First-principles data

crystal, system, method, remark, result
clean (100) surface of TiN, "reaction Mo(cht)(CO)3 → C10H7MoO3* + H* (by C-H scission, on the surface's metal atoms; Mo(cht)(CO)3 = tricarbonyl(cycloheptatriene)molybdenum), A = 1.16 nm² per cell", RPBE//r2SCAN+rVV10, r2SCAN+rVV10 missed its lab check on barriers; the adsorbed molecule has a nearly broken bond, energy barrier with respect to the adsorbed state 1.21 eV
MgF2(110) surface, "ligand transfer F* + Si(CH3)4 → CH3* + SiF(CH3)3, which hands CH3 to a top Mg atom (originally bonded to 5 F), surface area of 1.58 nm² per cell", RPBE//r2SCAN+rVV10, r2SCAN+rVV10 missed its lab check on barriers, reaction barrier with respect to the adsorbed reactant 2.64 eV; energy of the TS referenced to the separated reactants 2.76 eV; reverse barrier height referenced to the adsorbed products 0.74 eV; largest cumulative energy rise from any state to a later one on the reaction and desorption pathway 2.76 eV
Re(0001) + 5.7 Cl nm⁻² (terrace), "etch step *ReCl4 + *Cl → ReCl5(g) (the Re is an adatom, and takes Cl from the terrace), surface area of 1.05 nm² per cell", r2SCAN+rVV10, not checked against measurements; the saddle may be that of another motion, activation barrier 0.49 eV
α-cristobalite SiO2(101) with 4.9 single Si-OH groups per nm², "etch step (*O)3Si(OH) + SF4(g) → (*O)3SiF + SF3(OH)(g) (SF4 replacing OH), surface area of 1.63 nm² per cell", r2SCAN+rVV10, this method missed its lab check on barriers, reaction barrier with respect to the adsorbed reactant 0.89 eV; energy of the TS referenced to the separated reactants 0.39 eV; reverse barrier height referenced to the adsorbed products 0.90 eV; largest cumulative energy rise from any state to a later one on the reaction and desorption pathway 0.89 eV
clean Si(001)-(2×1) apart from the reaction site, "reaction SiH2Cl* → SiH2* + Cl* (decomposition of an adsorbed fragment; the group's Cl moves to a surface Si atom that is two bonds from its site, and its Si atom bonds to a surface Si atom that is bonded to its site) at neighbouring atoms of two dimers in one row (Si-SiH2Cl and Si-Cl), A = 2.36 nm² per surface cell", rev-vdW-DF2//r2SCAN+rVV10, r2SCAN+rVV10 missed its lab check on barriers; a spin crossing wasn't calculated; its electronic state is in doubt, activation barrier 0.53 eV; reverse activation energy 1.14 eV
otherwise H-saturated Si(001)(2×1) containing rebonded SB steps, "reaction SiH2Cl2(g) → SiHCl2* + H* (dissociative adsorption) at two neighbouring rebonded atoms at a step's foot (bare Ge and bare Ge), A = 4.73 nm² per surface cell", r2SCAN+rVV10, this method missed its lab check on barriers; no saddle was found, activation energy from the start of the reaction path 0.00 eV
a-Si4O5N2, "reaction Si-N + NH3 → Si-NH2 + H-N of one molecule with one Si-N bond, attack on Si bonded to 2 O and 2 N, at one 1.81 Å bond chosen for a low-energy TS, the leaving N linking 3 Si with angles of 86° and 150° to that bond", rev-vdW-DF2 on r2SCAN+rVV10 geometries, "barely checked against measurements; a learned potential made the glass; other bonds change too; probably about 0.2 eV too low, to judge by coupled cluster on molecules; includes the molecule's move from another atom, where it may react more easily", reaction barrier measured from the molecule's most stable state beside the bond 1.32 eV
amorphous SiOₓ with x = 1.75 (modelled as Si40O70), "reaction Si-O + NH3 → Si-NH2 + H-O of one molecule with one Si-O bond, at the bond with the lowest transition state found", r2SCAN on r2SCAN+rVV10 geometries, "barely checked against measurements; the glass is a bond-switching model; probably about 0.2 eV too low, to judge by coupled cluster on molecules", reaction barrier measured from the molecule's most stable state beside the bond 1.01 eV
−3.0% in-plane-strained GaN(0001) surface covered with H apart from the reacting site, "reaction NH2* + H* → NH3(g) (recombinative desorption) at two neighbouring top atoms (Ga-NH2 and Ga-H), θ(H) = 3/4, in-plane cell area 0.99 nm²", RPBE//r2SCAN+rVV10, r2SCAN+rVV10 missed its lab check on barriers; the surface rearranged as it relaxed, "activation barrier 1.52 eV; Eb,rev referenced to the adsorbed products 0.46 eV; max(Ej − Ei) over all states i and later states j of the reaction path, including the desorbed state 2.13 eV"
bare Ru(10-10), "reaction HfCl4 → HfCl3* + Cl*, 0.92 nm² cell", optB88-vdW//r2SCAN+rVV10, r2SCAN+rVV10 missed its lab check on barriers; its electronic state is in doubt; r2SCAN+rVV10's magnetism here may be an artefact, energy barrier with respect to the adsorbed state 0.25 eV; transition-state energy referenced to the reactants at infinite separation -3.61 eV
clean Si(001)-(2×1) under +1.5% biaxial strain, "reaction P (adatom) + Si (top layer) → P (top layer) + Si (adatom) (an adatom's exchange into the top layer), A = 2.44 nm² per surface cell", r2SCAN+rVV10, not checked against measurements; a bare dimer is flat rather than buckled in some state; on this stretched face a flat dimer may be lower, activation barrier 1.06 eV; reverse activation energy 0.33 eV
"clean Si0.5Ge0.5(001)-2×1, strained to the lattice of Si (−2.0%)", "reaction B (adatom) + Si (top layer) → B (top layer) + Si (adatom) (an adatom's exchange into the top layer), 2.36 nm² cell", RPBE//r2SCAN+rVV10, not checked against measurements; one random arrangement of the alloy, activation barrier 0.69 eV; reverse activation energy 1.18 eV
OH-terminated amorphous HfO2 (6.7 OH nm⁻²), "reaction C3H7Cl2OSi* + H2O → C3H8Cl2OSi + OH* at a full inhibitor layer of trichloro(propyl)silane (bound by Si(nPr)Cl3 + H* → SiC3H7Cl2* + HCl; 2.5 per nm²), A = 1.19 nm² per cell", ωB97M-V//r2SCAN+rVV10, r2SCAN+rVV10 missed its lab check on layers' densities and losses; one patch of a glass that a learned potential made, "energy barrier with respect to the adsorbed state 1.19 eV; transition-state energy referenced to the reactants at infinite separation 0.39 eV; reaction energy with the products still adsorbed, referenced to the separated reactants 0.21 eV; ΔE, separated reactants → separated products 1.08 eV; ΔE_des (gaseous product) 0.87 eV"
"hydroxylated monoclinic-phase ZrO2 (-111), bridging OH site density 4.5 per nm²", "reaction O-Hf(C5H5)(NMe2)2* + H2O → O-Hf(C5H5)(NMe2)(OH)* + HNMe2 (co-reactant's ligand exchange; following O-H* + HfCp(NMe2)3 → O-Hf(C5H5)(NMe2)2* + HNMe2; the grafted Hf is bonded to two O of the surface), A = 1.33 nm² per surface cell", ωB97M-V//r2SCAN+rVV10, r2SCAN+rVV10 missed its lab check on barriers; a higher saddle may lie on the way; the barrier may be largely the molecule's release from another site, "activation energy with respect to the adsorbed reactant 0.82 eV; apparent barrier referenced to separated reactants -0.35 eV; Eb,rev referenced to the adsorbed products 1.19 eV; max(Ej − Ei) over all states i and later states j of the reaction path, including the desorbed state 1.08 eV"
bare Mo(110), "reaction Ru(EtCp)(dmpd) → Ru(dmpd)* + EtCp* (Ru(EtCp)(dmpd) = (2,4-dimethylpentadienyl)(ethylcyclopentadienyl)ruthenium), 1.12 nm² cell", optB88-vdW//r2SCAN+rVV10, r2SCAN+rVV10 missed its lab check on barriers; a higher saddle may lie on the way; crowded by its periodic images; the adsorbed molecule has a nearly broken bond, energy barrier with respect to the adsorbed state 1.80 eV
"Ge(100)-(2×1) with each dimer carrying OH on one atom and H on the other, OH always on the same side of the row", "reaction O-H* + AlCl3 → O-AlCl2* + HCl (first ligand exchange), A = 1.28 nm² per surface cell", ωB97M-V//r2SCAN+rVV10, r2SCAN+rVV10 missed its lab check on barriers, "activation energy with respect to the adsorbed reactant 1.01 eV; apparent barrier referenced to separated reactants -1.42 eV; backward barrier from an intermediate 0.18 eV; max(Ej − Ei) over all states i and later states j of the reaction path, including the desorbed state 1.12 eV"
clean GaAs(111)B-2×2, "reaction Al(CH3)3(g) → Al(CH3)2* + CH3* (dissociative adsorption) at two atoms of one trimer (bare As and bare As), 1.66 nm² cell", RPBE//r2SCAN+rVV10, r2SCAN+rVV10 missed its lab check on barriers, "activation energy with respect to the adsorbed reactant 1.63 eV; apparent barrier referenced to separated reactants 1.82 eV; reverse activation energy 1.64 eV; ΔE‡_overall, largest rise from any state to a subsequent one 1.82 eV"
"wurtzite-structure (B4) CoO(0001) with 5.7 bridging OH per nm², standing in for the native oxide of cobalt", "reaction C2H3O2* + H2 → AcOH + H* at a full inhibitor layer of acetic acid (bound by AcOH + OH* → C2H3O2* + H2O; 5.7 per nm²), A = 1.40 nm² per cell", r2SCAN+rVV10, this method missed its lab check on layers' densities and losses; a higher saddle may lie on the way; the saddle may be that of another motion; the top comes before the co-reactant splits, energy barrier with respect to the adsorbed state 0.89 eV; transition-state energy referenced to the reactants at infinite separation 0.81 eV
"OH- and NH-terminated β-Si3N4(0001) (6.0 OH/nm², 6.0 NH/nm²)", "reaction O-H* + RuCp2 → O-Ru(C5H5)* + CpH (RuCp2 = bis(cyclopentadienyl)ruthenium), A = 1.50 nm² per cell", ωB97M-V//r2SCAN+rVV10, r2SCAN+rVV10 missed its lab check on barriers; the slab has a lower form, energy barrier with respect to the adsorbed state 2.17 eV; transition-state energy referenced to the reactants at infinite separation 1.41 eV
hydrogenated a-Si containing 10 atomic percent hydrogen (represented by H12Si108), "reaction Si-Si + NH3 → Si-NH2 + H-Si of one molecule with one Si-Si bond, at one 2.48 Å bond picked for a low transition state, with the attacked Si bonded to 1 H and 3 Si, and the leaving Si to 4 Si at angles of 101°, 118° and 126° to the bond", PBE0-D3(BJ) on r2SCAN+rVV10 geometries, "barely checked against measurements; a learned potential made the glass; other bonds change too; probably about 0.2 eV too low, to judge by coupled cluster on molecules; the highest of 2 saddles; includes the molecule's move from another atom, where it may react more easily", reaction barrier measured from the molecule's most stable state beside the bond 1.58 eV
OH-terminated amorphous Ta2O5 (4.7 OH nm⁻²), "reaction C5H13O2Si* + H2O → C5H14O3Si + H* at a full inhibitor layer of trimethoxy(propyl)silane (bound by Si(nPr)(OMe)3 + H* → SiC5H13O2* + CH4O; 1.6 per nm²), A = 1.27 nm² per cell", r2SCAN+rVV10, this method missed its lab check on layers' densities and losses; one patch of a glass that a learned potential made; other bonds change too; the slab has a lower form, "energy barrier with respect to the adsorbed state 2.44 eV; transition-state energy referenced to the reactants at infinite separation 1.89 eV; reaction energy with the products still adsorbed, referenced to the separated reactants -0.26 eV; ΔE, separated reactants → separated products 1.46 eV; ΔE_des (gaseous product) 1.72 eV"
clean Cu(111), "reaction Hthd → C11H19O2* + H* (by C-H scission; Hthd = 2,2,6,6-tetramethyl-3,5-heptanedione (enol)), A = 1.48 nm² per cell", rev-vdW-DF2//r2SCAN+rVV10, r2SCAN+rVV10 missed its lab check on barriers, energy barrier with respect to the adsorbed state 1.46 eV; transition-state energy referenced to the reactants at infinite separation 0.77 eV
"model native oxide of Cu: Cu2O(100), bridging OH coverage 5.6 per nm²", "reaction RuO4 → RuO3* + O*, A = 1.43 nm² per cell", rev-vdW-DF2//r2SCAN+rVV10, r2SCAN+rVV10 missed its lab check on barriers; a lower path may exist; a spin crossing wasn't calculated; a structure isn't fully relaxed; an electron probably moves on adsorption; its electronic state is in doubt, energy barrier with respect to the adsorbed state 1.12 eV
clean GaAs(110) surface, "reaction P (adatom) + As (top layer) → P (top layer) + As (adatom) (an adatom's exchange into the top layer), A = 1.35 nm² per surface cell", RPBE//r2SCAN+rVV10, not checked against measurements; a lower path may exist, activation barrier 0.67 eV; reverse activation energy 0.87 eV